DFT results

monoclinic lanthanum zirconate (La2Zr2O7) in C2/m, (010) face, La-terminated, with 2 O beneath; r2SCAN; occupied surface-state level above the bulk VBM 0.28 eV; depth of empty surface states below the conduction band minimum 0.17 eV; scalar surface stress ½ Tr f (positive if tensile) 0.6 N/m
rhombohedral La3RhO6 in R-3, (21-34) face, La3RhO6-terminated, with La3RhO6 beneath; r2SCAN; occupied surface-state level above the bulk VBM 0.34 eV; depth of empty surface states below the conduction band minimum 1.10 eV; scalar surface stress ½ Tr f (positive if tensile) 0.4 N/m
monoclinic Fe2O(SO4)2 in C2/m, (10-1) face, O-terminated, with FeO2 beneath; r2SCAN+U; occupied surface-state level above the bulk VBM 0.22 eV; depth of empty surface states below the conduction band minimum 0.10 eV; scalar surface stress ½ Tr f (positive if tensile) 1.2 N/m
orthorhombic BaLaAgSe3 in Cmcm, (001) face, terminated by a half layer of BaAgSe, with Se beneath; r2SCAN+rVV10; occupied surface-state level above the bulk VBM 0.23 eV; scalar surface stress ½ Tr f (positive if tensile) -0.1 N/m
Ba2ZnSe3 in Pnma, (101) surface, ending in Ba over 2 Se and Se; r2SCAN+rVV10; occupied surface-state level above the bulk VBM 0.41 eV; scalar surface stress ½ Tr f (positive if tensile) -0.2 N/m
MgSe2O5 in Pbcn, (010) surface, ending in Mg over 3 O, 2 Se, 2 O, 2 O, 2 Se, 3 O, Mg and Mg; r2SCAN; occupied surface-state level above the bulk VBM 0.21 eV; scalar surface stress ½ Tr f (positive if tensile) 0.2 N/m
monoclinic Ca2CrNbO6 in P21/c, (10-1) face, terminated by 2 O, with O beneath; r2SCAN+U; occupied surface-state level above the bulk VBM 0.43 eV; depth of empty surface states below the conduction band minimum 0.24 eV; scalar surface stress ½ Tr f (positive if tensile) 2.0 N/m
Dion–Jacobson CsBiNb2O7, (210) face, O-terminated, with O, O, Nb and CsBiO beneath; r2SCAN; occupied surface-state level above the bulk VBM 0.36 eV; scalar surface stress ½ Tr f (positive if tensile) 0.0 N/m
KPrF4 in Pnma, (100) surface, ending in half a plane of F over 2 F and F; r2SCAN (remark: 4f levels left out); occupied surface-state level above the bulk VBM 0.49 eV; depth of empty surface states below the conduction band minimum 1.10 eV; scalar surface stress ½ Tr f (positive if tensile) 0.8 N/m
HfGe2O6 in C2/c, (110) surface, ending in O over O and Hf; r2SCAN; occupied surface-state level above the bulk VBM 0.26 eV; scalar surface stress ½ Tr f (positive if tensile) 1.8 N/m
rock salt sodium bromide, (210) face, terminated by a half layer of NaBr, with NaBr beneath; r2SCAN+rVV10; occupied surface-state level above the bulk VBM 0.13 eV; scalar surface stress ½ Tr f (positive if tensile) 0.2 N/m
beta-nickel oxalate, (001) face, O-terminated, with O and C beneath; r2SCAN+U; occupied surface-state level above the bulk VBM 0.23 eV; depth of empty surface states below the conduction band minimum 0.10 eV; scalar surface stress ½ Tr f (positive if tensile) 0.8 N/m
tetragonal In2SeS2 in I41md, (100) face, terminated by a half layer of S, with In beneath; r2SCAN+rVV10; occupied surface-state level above the bulk VBM 0.33 eV; scalar surface stress ½ Tr f (positive if tensile) -0.1 N/m
grattarolaite (Fe3O3(PO4)), (11-20) face, terminated by a half layer of FeO, with a half layer of FeO and O beneath; r2SCAN+U; occupied surface-state level above the bulk VBM 0.31 eV; depth of empty surface states below the conduction band minimum 0.47 eV; scalar surface stress ½ Tr f (positive if tensile) -0.8 N/m
orthorhombic phospham (PN2H) in P212121, (010) face, N-terminated, with H beneath; r2SCAN; occupied surface-state level above the bulk VBM 0.95 eV; depth of empty surface states below the conduction band minimum 1.12 eV; scalar surface stress ½ Tr f (positive if tensile) -0.7 N/m
orthorhombic CaYCuS3 in Cmcm, (010) face, Ca-terminated, with 2 S beneath; r2SCAN; occupied surface-state level above the bulk VBM 0.29 eV; depth of empty surface states below the conduction band minimum 0.13 eV; scalar surface stress ½ Tr f (positive if tensile) -0.9 N/m